DFT results

crystal; symmetry; theory; high-frequency dielectric constant ε∞; lattice contribution to the permittivity ε_latt; optical index n; birefringence Δn; electronic zero-frequency reflectivity R(0); αe [Å³ per formula unit]
NaNbSe2; P6_3/mmc, No. 194; DFT-r2SCAN; 11.7; 1.61; 3.42; 1.360; 0.300; 15.2
β-Li2TiO3; C2/c, No. 15; DFT-r2SCAN; 4.38; 26.1; 2.09; 0.326; 0.125; 6.67